Simulation summary

Tantalum incorporated on the hafnium sublattice neighboring yttrium incorporated on the hafnium sublattice (Ta_Hf–Y_Hf) in HZO [Pc, monoclinic] (an ordered alloy) was studied in r²SCAN, where its donor level (1+/0) above Ev equals -0.13 eV and its acceptor level (0/1-) above Ev equals 4.11 eV.
A neutral cobalt vacancy defect (Vac_Co) in MnFe3Co4 [Im-3m, cubic] (Co-rich) was studied in r²SCAN, where its defect formation energy (no ionic relaxation) equals 2.49 eV and its change in total magnetic moment equals -2.7 μB.
A random solid solution of La3Ir0.25Sb0.75O7 [Cmcm, orthorhombic] was studied in r²SCAN, where its atomic volume equals 14.9 Å³ per atom.
Within r²SCAN, a (011)-oriented Y6CrGe2S14 surface [P1, triclinic] (S termination above S and Y, from the bulk band edges) is found to have an ionisation energy of 4.38 eV.
Within r²SCAN+rVV10, the Cd–Hg antisite pair in Hg4CdTe5 [P3m1, trigonal] (charge: 0) is found to have an antisite pair formation energy (nearby sites) of 0.00 eV.
The (100) surface of CaPtSi3 [I4mm] (ending in CaPtSi3 over CaPtSi3) was studied in r²SCAN, where its isotropic surface stress f (tensile positive) equals 1.5 N/m.
a (110)-oriented AuSc3O6 surface [P-1, triclinic] (O termination above O and O, from the bulk band edges) was studied in HSE06, where its ionisation energy equals 7.45 eV.
a (100)-oriented YSc2Te4 surface [C2/m, monoclinic] (a half layer of Y termination above Te) was studied in r²SCAN+rVV10, where its work function Φ equals 2.55 eV.
Within r²SCAN, a (110)-oriented ScHf3N4 surface [Pm-3m, cubic] (a half layer of Hf2N2 termination above ScHfN2) is found to have an isotropic surface stress f (tensile positive) of 2.3 N/m.
Within HSE06, sulfur incorporated on the oxygen sublattice neighboring silicon incorporated on the gallium sublattice (S_O–Si_Ga) in monoclinic gallia is found to have an E_bind (positive = bound) for S_O^2+ + Si_Ga^1+ ⇌ (S_O–Si_Ga)^3+ of -1.22 eV and an E_bind (positive = bound) for S_O^0 + Si_Ga^1+ ⇌ (S_O–Si_Ga)^1+ of -0.49 eV.
Within r²SCAN+rVV10, a (10-11)-oriented calcium arsenide surface [P-3m1, trigonal] (Ca termination above As) is found to have a calculated electronic band gap of the surface of 1.47 eV.
The (001) surface of BiNiO(AsO4) [P-1] (ending in half a plane of BiO over half a plane of BiO and O, from the bulk band edges) was studied in HSE06, where its EA equals 1.69 eV.
A silicon vacancy defect (Vac_Si) in barylite-1O (BaBe2Si2O7) (in the growth that favours it most) was studied in r²SCAN with HSE06 band edges (remark: further charges may be stable), where its charge-state -4 formation energy (EF at the VB maximum) equals 20.57 eV.
Within r²SCAN+rVV10 with HSE06 band edges, a phosphorus vacancy defect (Vac_P) in Zn4(P2S6)3 [C2/m, monoclinic] (site 4i at 0.02 0 0.85) is found to have an E_ZPL (hole capture, initial charge 0) of 1.40 eV and a relaxation energy E_rel (hole capture, initial charge 0) of 1.39 eV.
Within r²SCAN, the (01-2) surface of Mn3O5 [P-1] (ending in O over O and O) is found to have an E_surf of 0.74 J/m2.
Within r²SCAN, the (10-12) surface of NiAs-type MnSb [P63/mmc] (ending in Sb over 2 Mn) is found to have an E_surf of 0.70 J/m2.